C₂₆H₈I₂F₁₄N₂O₄ in P1̄, No. 2 was studied in evGW0@r2SCAN, where its calculated lowest direct bandgap equals 3.777 eV.